- CaRhO6Br (space group P312), -1.2% biaxial strain in the (0001) plane: CHGNet 0.3.0 (machine-learned potential) mean atomic volume 13.1 Å³/atom
- MnPtFe4 (space group Cmmm): DFT-HSE06 mean atomic volume 13.6 Å³/atom
- titanium bismuth oxide TiBiO3 (space group Pm-3m, #221): DFT-r2SCAN mean atomic volume 12.3 Å³/atom
- MnRh5Cu2 intermetallic (space group I4/mmm, #139), ε_biax = -0.8% in the (100) plane: PET-OMat-S (machine-learned potential) mean atomic volume 13.3 Å³/atom